Computed values

According to BEEF-vdW, a (1 0 1) slab of tetragonal CoTa₄P (P4/mcc) (t_film = 7.7 Å) has a WF of 4.44 eV. According to DFT (LDA), tetragonal GaFe₂Ti₃ (P4/mmm) (remark: doubtful: it includes the strain energy of another functional's geometry) has a ΔHf of -0.50 eV per atom. According to r2SCAN+D3(BJ)-ATM, the (001) surface of Mg4VO5 (I4/m) (8.5 Å film) (remark: not the ground state) has a computed band gap of 0.44 eV. At the DFT-r2SCAN level, the (110) surface of MgSc2Ir (P4/mmm) (13.2 Å film) shows a surface energy per unit area of 1.15 J/m2. At the DFT-r2SCAN level, an Al atom occupying a Sn lattice site (Al_{Sn}) (next to 2 Si and 2 Sn) in monoclinic Sn₄Ge₃Si₉ (Pm) (substitution level 1/8) shows a computed energy gap between occupied and unoccupied states of 0.000 eV. According to DFT-r2SCAN, Bi substituting for Sn (5-fold site) in LaNiAuSn2 (Cmme) (1 in 12) has an average DOS within approximately ±0.4 eV of the Fermi level of 0.393 states/eV per atom. At the DFT (LDA) level, a (0 0 1) slab of cubic dizirconium carbide (Fd-3m) (t_film = 9.3 Å) (remark: doubtful: it includes the strain energy of another functional's geometry) shows a surface energy per unit area of 2.13 J/m2. According to DFT-PBEsol, monoclinic Al₅InSb₅As (Pm) has a ΔHf of -0.14 eV per atom. According to SG4, the (110) surface of Ru2CoCuAl2 (P4/mmm) (8.2 Å film) (remark: doubtful: it includes the strain energy of another functional's geometry) has a surface energy per unit area of 2.37 J/m2. At the HISS level, a Br atom occupying a S lattice site (Br_{S}) in a sheet of tantalum disulfide (TaS₂) (substitution level 1/24) shows a WF of 5.38 eV. According to DFT-HSE06, a substitutional Li impurity (Li_{Sn}) in alpha-tin (substitution level 1/32) has an average DOS within approximately ±0.4 eV of the Fermi level of 0.250 states/eV per atom. According to DFT-PBEsol, V substituting for Hf in HfTi4NbN6 (P4mm) (1 in 4) has an average DOS within approximately ±0.4 eV of the Fermi level of 0.425 states/eV per atom. At the LAK level, monoclinic Hg₄SeSTe₂ (C2) shows a computed band gap of 0.00 eV. According to DFT-PBEsol, tetragonal Fe₂Pd₅Ni (I4/mmm) has an average DOS within approximately ±0.4 eV of the Fermi level of 0.985 states/eV per atom, a spin polarisation near the Fermi level of -57.75 %, a polycrystalline shear modulus in the Voigt-Reuss-Hill approximation of 85.98 GPa, a Hill-averaged Young's modulus of 225.9 GPa, a maximum local spin moment of 3.267 μ_B and an enthalpy of mixing ΔH_mix from the Pm-3m end members Ni₃Fe and Pd₃Fe of 26.06 meV atom⁻¹. At the DFT-HSE06 level, orthorhombic Sn₄AuSb₃ (Pmn2₁) (remark: doubtful: it includes the strain energy of another functional's geometry) shows a ΔHf of 0.02 eV per atom. At the DFT-PBEsol level, a (1 0 0) slab of tetragonal scandium nickel borocarbide (ScNi₂B₂C) (I4/mmm) (t_film = 8.4 Å) shows a WF of 4.46 eV.